LDA run on Cs1 N2 V1 in Fd-3m (remark: without LO-TO splitting) finished: top optical phonon = 1064 cm-1